First-principles data

Calculations on tetragonal ZnCuSrGe$_2$ (space group I$\bar{4}$m2, No. 119) with r²SCAN yield a wavelength of the reflectance dip of 690 nm and a reflectivity at the dip of 42 %.
Calculations on orthorhombic InAuZrMg (space group Pmmm, No. 47) with r²SCAN yield a wavelength of the reflectance dip of 470 nm and a reflectivity at the dip of 39 %.
With r²SCAN, we obtain for Ca4Ga3Ge (space group Pmm2) a wavelength of the reflectance dip of 460 nm and a reflectivity at the dip of 40 %.
With r²SCAN, we obtain for V6MoFe (space group Cmmm) a wavelength of the reflectance dip of 460 nm and a reflectivity at the dip of 55 %.
With r2SCAN+rVV10, we obtain for BaPtBi (space group C2/m) a wavelength of the reflectance dip of 420 nm and a reflectivity at the dip of 32 %.
With r²SCAN, we obtain for ZrPt2Ag (space group P4/mmm) a wavelength of the reflectance dip of 400 nm and a reflectivity at the dip of 45 %.
Calculations on tetragonal InZn$_2$AuSr (space group I4mm, No. 107) with r²SCAN yield a wavelength of the reflectance dip of 700 nm and a reflectivity at the dip of 66 %.
Calculations on hexagonal RuSc$_6$Ge$_2$ (space group P$\bar{6}$2m, No. 189) with r²SCAN yield a wavelength of the reflectance dip of 650 nm and a reflectivity at the dip of 39 %.